{"compound": "ordered In0.4Ga0.6As", "space_group": "R3m", "method": "optB88-vdW", "remark": "doubtful: it includes the strain energy of another functional's geometry", "heat of formation [eV per atom]": -0.24}
{"compound": "SrZrSb2", "space_group": "R-3m", "method": "rev-vdW-DF2", "remark": "doubtful: it includes the strain energy of another functional's geometry", "heat of formation [eV per atom]": -0.84}
{"compound": "Na2Si2O5", "space_group": "P4/mmm", "lab value": "Na2Si2O5 (phase not stated): formation enthalpy -588.55 kcal/mol, or -2.8358 eV/atom (single crystal, 298.15 K, HF solution calorimetry)", "method": "PBE", "heat of formation [eV per atom]": -2.16}
{"compound": "TiYAl2O6", "space_group": "P4/mmm", "method": "PBEsol", "heat of formation [eV per atom]": -2.85}
{"compound": "ScSbSe2Te", "space_group": "R3m", "method": "PET-MAD-S 1.6+D3(BJ) (machine-learned potential)", "heat of formation [eV per atom]": -1.06}
{"compound": "IrNi7Si8", "space_group": "Cm", "method": "PET-OMat-S (machine-learned potential)", "heat of formation [eV per atom]": -0.51}
{"compound": "InAgO", "space_group": "C2/m", "method": "PBEsol", "heat of formation [eV per atom]": -0.41}
{"compound": "SrCr2Ga3", "space_group": "Cmcm", "method": "PBE", "heat of formation [eV per atom]": -0.04}